Simulation summary

DD-RSH-CAM gives Ag_i in rhombohedral dibismuth tritelluride (remark: a lower state may be missing; this method missed its lab check) a highest stable charge of 1 e and a lowest stable charge of 0.00 e. rev-vdW-DF2 predicts that the reaction RhCp(CO)2(g) + 25/4 O2(g) → Rh(s) + 5 CO2(g) + 2 CO(g) + 5/2 H2O(g) (remark: this method missed its lab check, putting depositions too far uphill) has an electronic reaction energy of -25.05 eV, a reaction free energy with each gas at 1 bar (200 °C) of -26.28 eV, a reaction free energy with each gas at 1 bar (300 °C) of -26.56 eV and a reaction free energy with each gas at 1 bar (400 °C) of -26.83 eV. RPBE on rescaled PBEsol geometries gives indium as a solute on the (111) face of Co (cobalt metal) (Fm-3m) (unreconstructed stepped (332) surface, 11.3 Å wide terraces, close-packed B steps with triangular microfacets, one step-edge Co replaced by In every 7.3 Å along the edge) a magnetic moment of In of 0.1 μB. HSE06 on r2SCAN+rVV10 geometries gives ZrO2 with the monoclinic P21/c structure and dual cation substitution by Ba (3.12%) and Mo (3.12%) (zero external stress, random alloy modelled by one Zr30BaMoO64 SQS) (remark: not checked against measurements) an energy relative to the polar Pca21 phase of -42.4 meV per formula unit. G0W0@ωB97X-D3(BJ)//ωB97X-D3(BJ) gives gaseous GeCl2(OtBu) (name: (tert-butoxo)dichlorogermanium) (remark: not checked against measurements) a binding energy of occupied level 7 (counted from the highest, with levels of like energy grouped) of 12.0 eV, a binding energy of occupied level 8 (counted from the highest, with levels of like energy grouped) of 12.2 eV, a binding energy of occupied level 9 (counted from the highest, with levels of like energy grouped) of 12.4 eV, a binding energy of occupied level 10 (counted from the highest, with levels of like energy grouped) of 12.7 eV, a binding energy of occupied level 11 (counted from the highest, with levels of like energy grouped) of 13.0 eV and a binding energy of occupied level 12 (counted from the highest, with levels of like energy grouped) of 13.4 eV. r2SCAN + harmonic transition-state theory gives V_O near the Al2SiO5/GaN(0001) interface (0.8 Å into the amorphous Al2SiO5 from interface 1, the Ga face, (0001), of GaN against Al2SiO5, total charge 0, reaction: the O vacancy + H2 → 2 H on its cations) (remark: one path at one site in one model; the reactants have a lower arrangement; only H's modes are counted, with one too many at the saddle; no tunnelling; not checked against measurements) a kinetic isotope effect on the forward rate, hydrogen over deuterium (at 125 °C) of 2.2 and a kinetic isotope effect on the forward rate, hydrogen over deuterium (at 400 °C) of 1.7. PBEsol on rescaled r2SCAN geometries gives Br bound to the Si vacancy in TiSi2 (titanium disilicide) (Cmcm) (most favorable of the nonequivalent Si sites, Br surrounded by 4 Ti and 8 Si atoms) (remark: not checked against measurements; the lowest interstitial has a host atom off its site, which may take a high barrier to reach; includes the vacancy's move to another kind of site) a binding energy of interstitial Br to the vacancy (positive if they attract, without zero-point energy) of 5.43 eV and a binding energy of interstitial Br to the vacancy (positive if they attract, with zero-point energy from r2SCAN) of 5.42 eV. r2SCAN+rVV10 gives Ni_i in tellurantimony (diantimony tritelluride) a Bader charge of the Ni atom (defect charge 0) of -0.05 e. optB88-vdW//rev-vdW-DF2 gives NiCp(NO) adsorbed on Si-terminated NiSi2(111) precovered with 5.2 CH3 per nm² (in-plane cell area 1.15 nm²) (remark: the same calculation in rev-vdW-DF2 missed its lab check on clean surfaces) an adsorption energy (negative if bound) of -1.21 eV and a change in adsorption energy from the clean surface (positive if weaker) of 0.50 eV. HSE06 on r2SCAN+rVV10 geometries predicts that AlN, layered hexagonal, buckling suppressed by constraint, cation-site dopants Li (8.33%) and Ti (16.7%) (zero external stress, random alloy modelled by one Al36Ti8Li4N48 SQS) (remark: not checked against measurements) has an energy relative to the wurtzite phase of 75.6 meV per formula unit. harmonic transition-state theory on RPBE//rev-vdW-DF2 gives the reaction Ru(Me-amd)2(CO)2* → Ru(CH3NC(CH3)NCH2)(Me-amd)(CO)2* + H* on Ru(0001) precovered with 12.6 Si per nm² (1.59 nm² cell, Me-amd: N,N'-dimethylacetamidinate) (remark: the surface itself rearranges; the layer rearranges into a higher form than its reference, and a lower one may exist; an adsorbed state may be short-lived; the layer has a lower arrangement that the search missed; the search may have missed a lower arrangement of the layer) a log10 of the backward rate constant in s⁻¹ (300 °C, per site at unit coverages) of 10.0. r2SCAN gives the N_C–Mg_C pair in cubic diamond (carbon) (charge 0, Cs but nearly C3v symmetry, atom: the defect's N, with 3 C and 1 Mg as neighbours) a single-atom (Einstein) wavenumber (stiffest axis, with all other atoms held) of 969 cm-1, a single-atom (Einstein) wavenumber (middle axis, with all other atoms held) of 916 cm-1 and a single-atom (Einstein) wavenumber (softest axis, with all other atoms held) of 897 cm-1.